[r²SCAN+D3(BJ)] 4Hb-TaS2 [P63/mmc]: density of states within about 0.4 eV of the Fermi energy = 0.511 states/eV per atom
[AM05] rhombohedral In5Ga2As3Bi4 [R3m, #160]: density of states within about 0.4 eV of the Fermi energy = 0.135 states/eV per atom
[WC] hexagonal SrMg2Ag3 [P6/mmm, #191]: density of states within about 0.4 eV of the Fermi energy = 0.451 states/eV per atom
[DFT-PBEsol] triclinic Mg4Pt3AuAlGa [P1, #1]: density of states within about 0.4 eV of the Fermi energy = 0.314 states/eV per atom, shear modulus (VRH average) = 45.10 GPa, Hill Young's modulus E_H = 118.3 GPa, ω_max(Γ) of the simulation cell = 408.9 cm^-1, mixing energy relative to Mg4Pt3AuGa2 and Mg4Pt3AuAl2 in the C2 structure = -0.737 meV per atom, Poisson's ratio (Hill) = 0.311
[TM] orthorhombic IrSi2 [Cmce, #64]: density of states within about 0.4 eV of the Fermi energy = 0.234 states/eV per atom
[DFT-HSE06] monoclinic Sr5CaAg4Li2 [C2/m, #12]: density of states within about 0.4 eV of the Fermi energy = 0.676 states/eV per atom
[DFT (LDA)] FeNi5Ga2 [I4/mmm]: density of states within about 0.4 eV of the Fermi energy = 1.004 states/eV per atom, spin polarization P close to the Fermi level = -47.76 %, largest local magnetic moment (spin contribution) = 2.401 Bohr magnetons
[DFT-PBEsol] monoclinic MoIr5 [P2/m, #10]: density of states within about 0.4 eV of the Fermi energy = 0.700 states/eV per atom
[WC] triclinic Bi2Sb4As3Se3 [P-1, #2]: density of states within about 0.4 eV of the Fermi energy = 0.457 states/eV per atom
[AM05] orthorhombic SrYPt2Zn [F222, #22]: density of states within about 0.4 eV of the Fermi energy = 0.492 states/eV per atom
[r²SCAN+SOC] tetragonal V3Pd2 [I4/mmm, #139]: density of states within about 0.4 eV of the Fermi energy = 0.854 states/eV per atom
[DFT-r2SCAN] orthorhombic TaNb3Ru2 [Amm2, #38]: density of states within about 0.4 eV of the Fermi energy = 0.825 states/eV per atom, ω_max(Γ) of the simulation cell = 251.1 cm^-1, mixing energy relative to Ta2Ru and Nb2Ru in the I4/mmm structure = -1.468 meV per atom
[HSE06+D3(BJ)] NbW3O8 [R3m]: density of states within about 0.4 eV of the Fermi energy = 0.082 states/eV per atom
[rMS-RPBEl] IrInO4 [I41md], on the lattice of IrAlO4: density of states within about 0.4 eV of the Fermi energy = 0.450 states/eV per atom
[DFT-PBEsol] ZnPdCu2 [P4/mmm]: density of states within about 0.4 eV of the Fermi energy = 0.230 states/eV per atom, ω_max(Γ) of the simulation cell = 252.6 cm^-1
[optB88-vdW] cubic PtSi2 [Fm-3m, #225]: density of states within about 0.4 eV of the Fermi energy = 0.310 states/eV per atom